First-principles data

rev-vdW-DF2//r2SCAN+rVV10 gives the reaction Zn* + 2 F* + 2 CH3COOH(g) → Zn vacancy + Zn(CH3COO)2(g) + 2 HF(g) at a top Zn atom (originally bonded to 4 F and 1 O) on F-terminated wurtzite ZnO(10-10) with 11.9 F/nm² (1.34 nm² cell) (remark: r2SCAN+rVV10 missed its lab check on which materials etch; the surface is metastable, as it has a lower form) an overall ΔE per removed atom of 1.83 eV.